First-principles data

| formula | symmetry | case | theory | remark | result |
|---|---|---|---|---|---|
| BaLaPb | I4/mmm | - | r2SCAN meta-GGA | - | elastic shear modulus 18 GPa; Young's modulus of elasticity 45 GPa |
| Na2CeO3 | C2/c | - | r2SCAN meta-GGA | - | volume per atom 14.2 A^3/atom |
| Ruddlesden-Popper Sr3Fe2O6 | I4/mmm | - | r2SCAN meta-GGA | - | compression modulus 120 GPa |
| NbCoSi | Pnma | - | r²SCAN, with independent particles | - | extinction coefficient k of the film at 365 nm 2.64; refractive index n of the film at 365 nm 2.84 |
| Ruddlesden-Popper Ba2ZrO4 | I4/mmm | - | r²SCAN, harmonic | - | r2SCAN wavenumber of the lowest Γ-point optical phonon (negative when imaginary) 82 cm^-1; highest Γ-point phonon frequency without LO-TO splitting (r2SCAN) 533 cm^-1; lowest cell-doubling phonon frequency (r2SCAN, negative if imaginary) 46 cm^-1; r²SCAN minimum phonon frequency (negative if imaginary, otherwise set to 0) 0 cm^-1; r²SCAN maximum phonon frequency ω_max 776 cm^-1; mean phonon wavenumber at the r²SCAN level 252 cm^-1 |
| Zn3Al2SeS5 | R3 | - | HSE06 hybrid DFT | - | a-axis lattice thermal conductivity at 300 K (BTE, HSE06) 9.18 W/(m K); b-axis lattice thermal conductivity at 300 K (HSE06, phonon BTE) 9.18 W/(m K); lattice thermal cond. κ_latt ∥ c (T = 300 K, HSE06, Boltzmann eq.) 8.37 W/(m K); HSE06 BTE mean free path Λ_50 at 50% thermal conductivity accumulation at 300 K 207.0 nm; κ_L,avg (300 K, isotopically pure, BTE, HSE06) 9.12 W/(m K); proportion of heat-carrying phonon scattering due to 4-phonon interactions at 300 K (Peierls-Boltzmann equation, HSE06 hybrid functional) 9.1 % |
| Pb2TeBr2 | P-3m1 | - | HSEsol | - | calculated energy band gap 2.18 eV |
| LaMg2Bi2 | P-3m1 | - | DFT (PBEsol) | - | formation enthalpy -0.53 eV/atom |
| Rb2HgSnTe4 | I-42m | (211) slab | r2SCAN meta-GGA | - | surface energy 0.24 J/m² |
| NbNiSi | Pnma | (013) surface, no spin | r2SCAN meta-GGA | - | surface energy 2.59 J/m² |
| Ga2Se5 | I4/m | (110) slab | r2SCAN meta-GGA | may be polar | surface energy 0.48 J/m² |
| Al2SnO5 | P-1 | temperature: 300, grain: 20, mass of: Sn, mass: 28.1 | Boltzmann equation in r²SCAN, with Sn's mass set to 28.1 | - | coherence fraction κ_C/(κ_P + κ_C) at 300 K from r2SCAN BTE calculations with one element's mass modified 5.74 %; four-phonon contribution to the total scattering rate of heat-carrying phonons at 300 K with one element's mass modified (BTE, r2SCAN) 2.6 %; κ-weighted median phonon MFP at 300 K with mass substitution on one element (Boltzmann transport, r2SCAN meta-GGA) 83.2 nm; a-axis lattice thermal conductivity κ_lat at 300 K with mass substitution on one element (r2SCAN, phonon BTE) 17.07 W/(m K); κ_L along b at 300 K (r2SCAN, phonon BTE, modified mass for one element) 11.03 W/(m K); phonon thermal conductivity in the c direction at 300 K from the BTE with r2SCAN force constants and one element assigned a different mass 13.86 W/(m K) |
| Hf2AlC MAX phase | - | - | r2SCAN meta-GGA | - | compression modulus 145 GPa |
| Al2(CN2)3 | R-3c | - | BSE on r²SCAN | - | X-ray linear dichroism (XLD) at the carbon K edge 11.70 Mb; Bethe-Salpeter exciton binding energy E_b of the first C 1s absorption peak 3.3 eV |
| NaPtGaO4 | Imma | - | HSE06 hybrid DFT | - | a-axis lattice thermal conductivity at 300 K (BTE, HSE06) 17.26 W/(m K); b-axis lattice thermal conductivity at 300 K (HSE06, phonon BTE) 27.86 W/(m K); lattice thermal cond. κ_latt ∥ c (T = 300 K, HSE06, Boltzmann eq.) 19.21 W/(m K); HSE06 BTE mean free path Λ_50 at 50% thermal conductivity accumulation at 300 K 130.9 nm; κ_L,avg (300 K, isotopically pure, BTE, HSE06) 21.55 W/(m K); proportion of heat-carrying phonon scattering due to 4-phonon interactions at 300 K (Peierls-Boltzmann equation, HSE06 hybrid functional) 3.9 % |
| In3SnO6 | R-3 | - | HSE06 hybrid DFT | - | magnetic moment per atom 0.00 μB/atom |
| Ca5Al5Sn | P-6m2 | - | r2SCAN meta-GGA | - | density 2.72 g/cm^3; decomposition energy (negative if stable) 26 meV/atom; atomization energy per atom 3.31 eV/atom; density of states at the Fermi level 0.37 per eV per atom |
| EuGd2Te4 | P2/m | - | Boltzmann equation in r²SCAN | without scattering by electrons or spins | highest-to-lowest directional ratio of lattice thermal conductivity κ_l at 300 K obtained by solving the BTE with r2SCAN force constants 1.73; κ_lat along the lowest-conductivity axis (T = 300 K, BTE, r²SCAN) 2.28 W/(m K); lattice thermal conductivity (κ_xx + κ_yy + κ_zz)/3 at 300 K (r2SCAN, BTE) 3.19 W/(m K) |
| V3BO6 | Pnma | (011) slab | r2SCAN meta-GGA | - | surface energy 1.68 J/m² |
| Sc4C2S | Cmcm | - | r²SCAN, with independent particles | - | extinction coefficient k of the film at 365 nm 1.71; refractive index n of the film at 365 nm 2.60 |
| InSbTe | Pnma | - | r²SCAN+rVV10 | - | volume per atom 33.4 A^3/atom |
| HfTa2P | Cmcm | - | r2SCAN meta-GGA | - | magnetic moment per atom 0.00 μB/atom |
| BaSr3Ti4O12 | P4/mmm | - | HSE06 hybrid DFT | - | formation enthalpy -3.26 eV/atom |
| LaRh3Sb2 | Pnma | element: Sb | r²SCAN, harmonic | - | single-axis r.m.s. atomic displacement √⟨u²⟩ of Sb at T = 298 K (r2SCAN meta-GGA) 0.0935 angstrom |
| Fe2Ge | P-62m | (30-32) slab | r2SCAN meta-GGA | - | E_vac − E_F 4.40 eV |
| V5GaC2 | Immm | - | r²SCAN+rVV10, from the optical spectrum | - | plasma frequency of the conduction electrons 3.23 eV |
| MgInGaTe4 | I-4 | - | Boltzmann equation in r²SCAN | - | r2SCAN BTE coherent share of κ_lat at 300 K 1.00 %; ratio of the largest to the smallest principal lattice thermal conductivity at 300 K calculated with r2SCAN 1.11; κ_lat along the lowest-conductivity axis (T = 300 K, r²SCAN) 3.53 W/(m K); mean relative phonon linewidth at 300 K (r2SCAN) 1.0 %; lattice thermal conductivity (κ_xx + κ_yy + κ_zz)/3 at 300 K (r2SCAN, BTE) 3.65 W/(m K) |
| KSnIO6 | P312 | - | HSE06, of the electrons alone, at long wavelengths | - | n_max − n_min 0.227; RI 1.655 |
| KZnAs | P-6m2 | - | r2SCAN meta-GGA | - | r2SCAN electron-phonon coupling constant λ at a doping of 0.05 holes per atom 0.253; r2SCAN ω_ln for hole doping of 0.05 per atom 16.6 meV; r2SCAN-based critical temperature for superconductivity in anisotropic theory under p-type doping of 0.05 holes per atom 0.0 K; r2SCAN superconducting transition temperature at a doping of 0.05 holes per atom 0.0 K |
| KNaO | P4/nmm | temperature: 300, carriers: electrons, doping: 19 | r2SCAN meta-GGA | - | thermoelectric power factor (PF) anisotropy ratio, best/worst axis, with electron doping optimised for the best axis (AMSET, T = 300 K) 1.0; maximum n-type thermoelectric figure of merit at 300 K for an assumed κ_L 0.07; CBM deformation potential E_def 4.2 eV; clamped-ion permittivity ε_∞ used for AMSET transport calculations 2.9; static dielectric constant used in AMSET 11.4 |
| Nb2Ge | I4/mcm | - | r2SCAN meta-GGA | - | elastic shear modulus 94 GPa; Young's modulus of elasticity 242 GPa |
| SrSn3Se4 | Pm | (001) slab | r²SCAN+rVV10 | may be polar | surface energy 0.39 J/m² |